First-principles data

| Crystal | System | Theory | Remark | Result |
|---|---|---|---|---|
| α-cristobalite SiO2(101) with 4.9 single silanols per nm² | reaction Zr-O-H* + Sn(NMe2)4 → Zr-O-Sn(NMe2)3* + HNMe2 (next cycle's ligand exchange; following O-H* + ZrCl4 → O-ZrCl3* + HCl and then O-ZrCl3* + H2O → O-ZrCl2(OH)* + HCl and then O-ZrCl2(OH)* + H2O → O-ZrCl(OH)2* + HCl and then O-ZrCl(OH)2* + H2O → O-Zr(OH)3* + HCl; the grafted Zr is bonded to one O and one OH of the surface), 1.63 nm² cell | HSE06-D3(BJ)//r2SCAN+rVV10 | - | computed E_gap (thin slab, incl. surface states, before reaction) 7.48 eV; ε_HOMO of the starting slab relative to the vacuum level -8.62 eV; E_LUMO − E_vac of the slab before reaction -1.14 eV; computed E_gap (thin slab, incl. surface states, TS) 4.36 eV; computed post-reaction bandgap of the thin slab with surface states included and any volatile product desorbed 3.78 eV; E_HOMO − E_vac of the slab after the reaction step with any gaseous product removed -5.18 eV |
| Si(100)-2×1 with the dangling bond of every dimer atom saturated by one F | etch step CF3(g) → CF3 (on the site's neighbour Si), with none of the surface's bonds parted (the first reaction of CF3• near the Si-Si back bond of (*Si)2(*SiF)SiF), periodic slab with a lateral area of 1.18 nm² | HSE06-D3(BJ)//r2SCAN+rVV10 | its k-points omit Γ, so the gap may be too wide | computed electronic gap of the starting thin slab model, counting surface states 1.88 eV; position of the slab's highest filled level prior to reaction, with the vacuum level set to zero -7.12 eV; vacuum-aligned LUMO level of the starting slab -5.24 eV; computed electronic gap of the thin slab model at the TS geometry, counting surface states 1.65 eV; computed energy gap Eg of the thin slab with its surface states after reaction, before product desorption 0.84 eV |
| hydroxylated monoclinic HfO2(-111), with 2.3 terminal OH and 2.3 bridging OH per nm² | reaction O-InMe2* + H2O → O-InMe(OH)* + CH4 (co-reactant's ligand exchange; following O-H* + InMe3 → O-InMe2* + CH4; the grafted In is bonded to one O and one OH of the surface), 1.31 nm² cell | HSE06-D3(BJ)//r2SCAN+rVV10 | - | computed E_gap (thin slab, incl. surface states, before reaction) 5.43 eV; ε_HOMO of the starting slab relative to the vacuum level -7.00 eV; E_LUMO − E_vac of the slab before reaction -1.57 eV; computed E_gap (thin slab, incl. surface states, TS) 5.67 eV; computed post-reaction bandgap of the thin slab with surface states included and any volatile product desorbed 5.71 eV; E_HOMO − E_vac of the slab after the reaction step with any gaseous product removed -7.05 eV |
| hydroxylated α-Al2O3(0001), with 15.3 bridging OH per nm² | reaction O-H* + (O)2GaMe* → (O)3Ga* + CH4 (later ligand exchange; following O-H* + GaMe3 → O-GaMe2* + CH4 and then O-H* + O-GaMe2* → (O)2GaMe* + CH4; the grafted Ga is bonded to two O and one OH of the surface), 1.37 nm² cell | HSE06-D3(BJ)//r2SCAN+rVV10 | - | computed E_gap (thin slab, incl. surface states, before reaction) 5.62 eV; ε_HOMO of the starting slab relative to the vacuum level -6.43 eV; E_LUMO − E_vac of the slab before reaction -0.81 eV; computed E_gap (thin slab, incl. surface states, TS) 5.61 eV; computed post-reaction bandgap of the thin slab with surface states included and any volatile product desorbed 5.79 eV; E_HOMO − E_vac of the slab after the reaction step with any gaseous product removed -6.63 eV |
| Si0.5Ge0.5(100)-(2×1), with one Cl on each dimer atom | etch step H(g) → H (on the site's neighbour Ge), with the surface's Si-Ge parted (the first reaction of H• near the Si-Ge back bond of (*Ge)2SiCl2; once the site has reacted with 1 Cl2), near the site: one Ge that starts bonded to Si at 2.37, Si at 2.39, Si at 2.42 and Ge at 2.47 Å, 1.22 nm² cell | r2SCAN+rVV10 | includes the strain of a crowded layer; its k-points omit Γ, so the gap may be too wide; one random arrangement of the alloy; the saddle may be that of another motion | computed electronic gap of the thin slab model at the TS geometry, counting surface states 1.47 eV |
| amorphous Si3N4 with 4.3 NH2 and 4.3 NH per nm² | etch step (*N)Si(OH)3 + H2O(g) → *NH + Si(OH)4(g) (H2O breaking the last Si-N back bond; once the site has reacted with 2 H2O), at the Si that starts bonded to O at 1.63, O at 1.64, O at 1.64 and N at 1.71 Å, whose 1.71 Å bond breaks, 1.16 nm² cell | HSE06-D3(BJ)//r2SCAN+rVV10 | one patch of a glass that a learned potential made; one site of one small amorphous model; the surface is metastable, as it has a lower form | computed electronic gap of the starting thin slab model, counting surface states 4.67 eV; position of the slab's highest filled level prior to reaction, with the vacuum level set to zero -5.70 eV; vacuum-aligned LUMO level of the starting slab -1.03 eV |
| Ge(100)-2×1 with the dangling bond of every dimer atom saturated by one Br | etch step (*Ge)GeBr3 + Cl2(g) → *GeCl + GeBr3Cl(g) (Cl2 breaking the last Ge-Ge back bond; once the site has reacted with 2 Br2), periodic slab with a lateral area of 1.28 nm² | HSE06-D3(BJ)//r2SCAN+rVV10 | includes the strain of a crowded layer; its k-points omit Γ, so the gap may be too wide; may include the relief of strain in an etched pit | computed Eg (thin slab with surface states, after the step, any gaseous product desorbed) 1.74 eV; E_HOMO − E_vac of the slab (after the step, any gaseous product desorbed) -6.38 eV; lowest unoccupied eigenvalue of the reacted slab, referenced to the vacuum level, with no gas-phase products present -4.64 eV |